First-principles data

orthorhombic RhBiO3 in Cmcm; r2SCAN shifted to the HSE06 gap; refractive index at 589 nm (along a): 3.43; refractive index at 589 nm (along b): 3.20; refractive index at 589 nm (along c): 3.14
tetragonal CuZrMgSc in P4mm; DFT (r2SCAN); width of hyperbolic range: 0.00 eV; mean interband ε2 from 800 to 2500 nm: 39
monoclinic chromium pentafluoride (CrF5) in P2_1; r2SCAN+U+rVV10; nearest neighbours (Cr–F): 1.69 Å
tetragonal NaRbSe in P4/nmm; r2SCAN+rVV10; nearest neighbours (Na–Se): 2.91 Å; nearest neighbours (Rb–Se): 3.45 Å
triclinic RhPtF6 in P-1; DFT (r2SCAN); magnetic moment: 0.00 μB/atom
SrNi3Rh4O12 in Im-3; r2SCAN+U; mean Bader charge (Sr): 1.62 e; mean Bader charge (Ni): 1.40 e; mean Bader charge (Rh): 1.58 e; mean Bader charge (O): -1.01 e
SiH2 in P21/m; r2SCAN+rVV10; mean Bader basin volume (Si): 14.7 Å³; mean Bader basin volume (H): 12.7 Å³
trigonal Fr2SeO3 in P-3m1; r2SCAN + spin-orbit coupling; valence spin splitting: 0.00 meV; valence spin splitting coefficient α: 0.00 eV Å; conduction spin splitting: 0.00 meV; conduction spin splitting coefficient α: 0.00 eV Å
tetragonal ErGdO2Br2 in P4mm; r2SCAN+rVV10; electron mass (in the ab plane): 40 m_e
Na2TbHoS4 in P2/m; hybrid DFT (HSE06) (remark: 4f levels left out); calculated least direct gap: 3.19 eV
tetragonal PuLiOSe in P4/nmm; DFT (r2SCAN); site moments (Pu): 4.37 μB; site moments (O): -0.04 μB
hexagonal RuMg2Si in P6_3/mmc; DFT (r2SCAN) (remark: metallic, and in good metals electrons carry most of the heat); bulk over shear modulus: 1.89; longitudinal sound speed: 6.18 km/s; transverse sound speed: 3.45 km/s; mean sound speed: 3.84 km/s; Debye temperature: 446 K; minimum lattice thermal conductivity: 1.1 W/(m K)
monoclinic VMnP2O7 in C2; r2SCAN+U shifted to the HSE06 gap; refractive index at long wavelengths: 1.72; electronic permittivity: 2.97; refractive index at 589 nm: 1.74; birefringence at long wavelengths: 0.031; birefringence at 589 nm: 0.035; Abbe number: 51
orthorhombic SrLiK2Br5 in Cmc2_1; r2SCAN+rVV10; electron effective mass: 0.40 m_e
FrK2Ag3Sb2 in R-3m; r2SCAN+rVV10; hole mass (in the ab plane): 0.86 m_e; hole mass (along c): 0.43 m_e
orthorhombic Na2AmO5B in Cmcm; DFT (r2SCAN); energy above hull: 5 meV/atom; cohesive energy: 5.18 eV/atom; density: 5.63 g/cm³; formation energy with spin-orbit coupling: -2.479 eV/atom
trigonal Cu2Co2Ca3As4 in P-3m1; DFT (r2SCAN); electrons per atom (filled shells, As 4p): 4.5; band centre from the Fermi level (filled shells, As 4p): -3.15 eV
monoclinic BeCsAs in C2/m; r2SCAN+rVV10; quadrupole coupling size (Be): 1.08 MHz; highest NQR line (Be): 0.542 MHz; field gradient Vzz (As): 3.63 ×10²¹ V/m²; field gradient's asymmetry (As): 0.37; quadrupole coupling size (As): 27.3 MHz; highest NQR line (As): 14.0 MHz
tetragonal Pd12Ni3Fe in P4/mmm; DFT (r2SCAN); mean Bader charge (Fe): 0.86 e; mean Bader charge (Ni): 0.35 e; mean Bader charge (Pd): -0.16 e
tetragonal WNbTa2 in P4/mmm; DFT (r2SCAN); bulk modulus: 222 GPa
hexagonal Ag3Y7 in P6_3mc; DFT (r2SCAN); nearest neighbours (Y–Ag): 2.95 Å
cubic zinc hexafluorogermanate (ZnGeF6) in Fm-3m; DFT (r2SCAN); bulk over shear modulus: 2.54; longitudinal sound speed: 6.33 km/s; transverse sound speed: 3.22 km/s; mean sound speed: 3.60 km/s; Debye temperature: 448 K; minimum lattice thermal conductivity: 1.2 W/(m K)
trigonal Nb3IBr7 in P3m1; r2SCAN+rVV10; electron mass (in the ab plane): 5.5 m_e; electron mass (along c): 15 m_e
monoclinic Rh3MgO6 in P2/m; DFT (r2SCAN); log moment slope with log volume: 1.94; hydrostatic bulk modulus: 210 GPa